Calculated properties

According to r²SCAN+SOC, I2 K4 O1 in I4/mmm has a valence-band spin splitting of 0.00 meV, a coefficient α of the SOC-induced valence-band spin splitting of 0.00 eV Å, a spin splitting Δ_CB of 0.00 meV and a SOC-induced spin-splitting parameter α (conduction band) of 0.00 eV Å.